First-principles data

bare Si(100) in the p(2×2) buckled-dimer reconstruction, N atom (bonded to 2 C and Ta, and to Si of the surface; N-C 1.48 Å, N-Ta 2.47 Å, N-surface Si 1.89 Å) of intact adsorbed Ta(NMe2)5, coverage 0.85 per nm²
functional: PBEsol ΔSCF on r2SCAN+rVV10 geometries
remark: not checked against measurements; partly dissociated, with a bond stretched by over 18%; at best metastable, as a reacted form is lower
shift of the N 1s binding energy relative to N bonded to 2 C and Ta in gaseous Ta(NMe2)5, mean over 5 alike atoms: 1.64 eV

β-Ga2O3 (C2/m), Be on Ga's site next to Cl on O's site, charge +1, spin 1/2, on the Ga site with 4 O at a mean 1.84 Å and the O site with 3 Ga at a mean 1.91 Å, about C1 symmetry, nucleus: O with 3 Ga at 1.88 to 2.03 Å, 2.31 Å from the atom with the most spin
functional: r2SCAN on HSE06 geometries
remark: in a test radical the isotropic part was over 25% off the all-electron value
isotropic ¹⁷O HFCC: -75.1 MHz
anisotropic part b of the ¹⁷O hyperfine interaction (A∥ = a_iso + 2b): -54.6 MHz

COOH adsorbed on Ir(211) precovered with 12.8 F per nm², 1.09 nm² cell
functional: RPBE//rev-vdW-DF2
remark: the same calculation in rev-vdW-DF2 missed its lab check on clean surfaces
E_f [H2O(g)/CH4(g)/H2(g) reference]: 2.11 eV
change in E_ads with respect to the pristine surface (positive = less strongly bound): 0.78 eV

acid hydrolysis of the Si–N bond in the silicon nitride cluster model Si(NH2)3-NH2 by H3O⁺ in aqueous solution, 6 further explicit waters, etchant at 1 mol/L, associative path
functional: r2SCAN-D4/SMD//B3LYP-D4
remark: this method missed its lab check; the change with temperature is unreliable; ωB97M-V's Si-N barriers are far below those from measured etch rates
log10(k_Eyring/s⁻¹) per bond at 80 °C with 1 mol/L etchant: 7.0
log10(k_Eyring/s⁻¹) per bond at 160 °C with 1 mol/L etchant: 8.5

clean (100) surface of MgO, one impact of a neutral 50 eV Ar atom, incident along the normal, aimed at a point 0.1 Å from the highest Mg atom, on a line that passes 0.10 Å from Mg at the top and 0.09 Å from O 2.1 Å below the top, slab at 0 K, at the moment of the greatest force on the projectile
functional: RPBE on r2SCAN geometries
remark: not checked against measurements; one trajectory, not a mean
potential energy with respect to the substrate at rest and the projectile at infinite separation: 22.26 eV

subsurface chlorine occupying an interstitial position in Si-terminated TaSi2(10-12), 1.0 Cl atoms/nm², most stable site up to 2.15 Å deep
functional: rev-vdW-DF2
remark: a host atom moved far off its site; metastable, as a structure with a displaced host atom lies over 1 eV lower
maximum displacement of the host atoms: 1.47 Å
host-lattice strain energy: 4.67 eV

bare ZrN(100), ordered monolayer of the carboxylic acid C9H18O2 (R-COOH → RCOO* + ½ H2, R = octyl)
functional: r2SCAN+rVV10 on rev-vdW-DF2 geometries
remark: this kind of calculation missed its lab check
coverage Γ of lowest E per molecule (tested at 3.18, 3.82 and 4.77): 4.77 molecules/nm²

amorphous-phase InGaZnO4, O atom (neighbours Ga at 1.92 Å (which has 5 O), In at 2.18 Å (4 O), In at 2.35 Å (6 O), In at 2.36 Å (6 O); 4.12 Å from the defect) at an O vacancy with one H 2.5 Å away (charge 0; as H on metal; the missing O was bonded to 2 In and 2 Zn; the metals nearest to the vacant site are In at 2.3 Å, Zn at 2.4 Å, Zn at 2.4 Å, In at 2.8 Å and Zn at 2.9 Å)
functional: HSE06 on r2SCAN geometries
remark: a learned potential made the glass; it may ionize in a larger cell; this form is never the stable one in HSE06
s-channel spin population in the atom's projector augmented-wave sphere: 0.015 electrons
p-projected spin density integrated over the atomic PAW sphere: 0.047 electrons

Hf0.5Zr0.5O2 (polar orthorhombic, No. 29) doped with Y and Mo on 12.5% and 6.25% of the cation sites respectively, stress-free, one quasi-random Hf13Zr13Y4Mo2O64 cell
functional: DFT (r2SCAN)
remark: not checked against measurements
ε∞ (mean): 4.94

α-cristobalite SiO2(101) surface with 4.9 single silanol groups per nm², O atom (in C12H21O5Ti; bonded to 2 O) of the adsorbed product of the step O-Ti(C5Me5)(OMe)2* + O3 → O-Ti(OMe)2(C5Me5O3)* (earlier: Ti(C5Me5)(OMe)3 binds at O-H and loses OMe as MeOH), coverage 0.61 per nm²
functional: PBEsol ΔSCF on r2SCAN+rVV10 geometries
remark: its lab check passed, but had no case like this; the product may have lower forms; less sure, as electrons probably drifted into a level that the hole pulls down
binding energy Eb of the oxygen 1s level with respect to the vacuum level of the surface without adsorbates (calibrated to one measured line): 540.17 eV
XPS chemical shift of O 1s from the substrate component: 2.23 eV

wurtzite GaN (P63mc), Tc on Ga's site, charge +1, spin 1/2, about Cs symmetry, nucleus: Tc with 4 N at 1.92 to 2.01 Å, part of the defect and with the most spin
functional: DD-PBE0 on HSE06 geometries
remark: not checked against measurements
⁹⁹Tc quadrupole coupling χ = eQV_zz/h: -45.6 MHz

In atom dissolved interstitially in amorphous W39Si23N38, relaxed from the largest voids, mean over sites
functional: RPBE on r2SCAN geometries
remark: the same calculation in r2SCAN missed its lab check; a learned potential made the glass; other atoms move most in some hops; single hops understate the barrier to diffusion
minimum migration energy for one hop: 2.33 eV
dissolution energy at the saddle point of the lowest-barrier hop, relative to bulk In: 3.35 eV